PET-OMat-S (machine-learned potential) run on MnNi5PdPt [#123] (remark: without LO-TO splitting) finished: ω_max(Γ) = 268 cm⁻¹